DFT results

SevenNet-0 (machine-learned potential) run on LuPb2 [I4/mmm, #139] (remark: doubtful: it relaxed to a cell whose proportions differ from the given one's by over 8%) finished: formation energy = -0.17 eV/atom
MACE-MPA-0 (machine-learned potential) run on hexagonal gallium sesquisulfide [P61, #169] finished: formation energy = -0.68 eV/atom; vs measured: Ga2S3 (Cc): formation enthalpy -122.8 kcal/mol (298 K)